Crystal	Space group	Case	Theory	Remark	Result
triclinic Bi6S11I	P1	pair arrangement: intermediate	r2SCAN+D4	doubtful: it includes the strain energy of another functional's geometry	interaction energy of the pair (negative for attraction) -1.032 eV
trigonal LaIrSb	P31m	neutral Sb-site vacancy (V_Sb), cell size N_atoms = 27	hybrid DFT (HSE06)	-	density of states within about 0.4 eV of the Fermi level 0.265 states/eV per atom
orthorhombic In7Sn5	Pmm2	Al substitutional on Sn (Al_Sn) (next to 6 In and 6 Sn), dopant: Al, 20%	DFT (LDA)	doubtful	density of states within about 0.4 eV of the Fermi level 0.461 states/eV per atom
CeH2P2O6	-	La substituting for Ce in a sheet, 1 in 4	DFT (PBEsol)	-	lattice constant a 5.773 Å; height between the outermost atoms 6.295 Å; mean distance from the doped site to its 6 nearest neighbours 2.375 Å; change in area per atom 1.691 %
CuMoO4-III	-	Re substitutional on Cu (Re_Cu), 1/4 substitution	mBEEF	not the ground state; doubtful: it includes the strain energy of another functional's geometry	substitution energy 0.34 eV
trigonal Ta3MnGa2C2	P3m1	Mo substitutional on Ta (Mo_Ta) (site 2 of 3), 1/12 substitution	DFT (r2SCAN)	-	density of states within about 0.4 eV of the Fermi level 0.338 states/eV per atom; spin polarisation near the Fermi level -18.66 %; largest spin moment on one atom 3.028 μB
Sc4TiAl3	P4/mmm	neutral Ti vacancy, 32-atom cell, from the pure elements	PET-OMat-S (machine-learned potential)	-	formation energy 0.16 eV
tetragonal WAlGe	I4mm	-	DFT (LDA)	-	density of states within about 0.4 eV of the Fermi level 0.465 states/eV per atom
tetragonal K2HgGeSe4	I-42m	-	PET-OMat-S+D3(BJ) (machine-learned potential)	-	bulk modulus 24 GPa
cubic BaPdP	P213	neutral P-site vacancy (V_P), cell size N_atoms = 24	hybrid DFT (HSE06)	-	density of states within about 0.4 eV of the Fermi level 0.367 states/eV per atom
tetragonal ordered Ba0.5Ca0.5 (1 0 0) surface	P4/nmm	11.7 Å thick	hybrid DFT (HSE06)	doubtful: it includes the strain energy of another functional's geometry	surface energy 0.39 J/m2
trigonal ordered In0.5Ga0.5S0.75Te0.25	P3m1	I substitutional on S (I_S) (site 1 of 3), 1/12 substitution	HSE06+D3(BJ)	doubtful: it includes the strain energy of another functional's geometry	substitution energy 1.52 eV
tetragonal CeZn2Al2	I4/mmm	-	SevenNet-0 (machine-learned potential)	-	volume 19.2 Å³/atom
rhombohedral Zr4CuC2N	R-3m	neutral C on the N site (C_N), 32-atom cell, μ_i = μ_i(pure element)	optPBE-vdW	doubtful: it includes the strain energy of another functional's geometry	formation energy 1.72 eV
Zr2TaSe6	R-3	sheet, 2 layers	r2SCAN+D3(BJ)	-	calculated band gap 0.00 eV
tetragonal Pb7SnS8	I4/mmm	In substitutional on Pb (In_Pb) (site 1 of 2), 1/14 substitution	hybrid DFT (HSE06)	doubtful: it includes the strain energy of another functional's geometry	substitution energy 0.59 eV
Sr2Cu4GeAs3	P-4m2	neutral Cu vacancy (site 3 of 3), 30-atom cell, from the pure elements	DFT (PBEsol)	-	formation energy 0.57 eV
tetragonal Ga4GeSb2Te (1 0 0) surface	I-42m	15.1 Å thick	DFT (PBEsol)	-	ionization potential 4.31 eV
orthorhombic MgZrPt2	Cmcm	-	BEEF-vdW	-	volume 18.4 Å³/atom
trigonal RbPbSbCl6	P312	neutral Pb on the Cl site (Pb_Cl), cell size N_atoms = 27	DD-RSH-CAM	-	calculated gap between filled and empty levels 2.829 eV; net spin moment of the cell 1 μB; largest spin moment on one atom 0.532 μB
monoclinic Hf2TiS2Se4	C2/m	-	r2SCAN+D3(BJ)	-	formation energy -1.57 eV/atom
monoclinic Nb5V (1 0 0) surface	C2/m	4.8 Å thick	hybrid DFT (HSE06)	-	density of states within about 0.2 eV of the Fermi level 0.564 states/eV per atom
tetragonal HfTaN	P4/nmm	Zr substitutional on Ta (Zr_Ta), 1/8 substitution	r2SCAN-L	doubtful: it includes the strain energy of another functional's geometry	substitution energy 0.41 eV
MgPSe3	-	isolated sheet	SCAN+rVV10	-	formation energy -0.66 eV/atom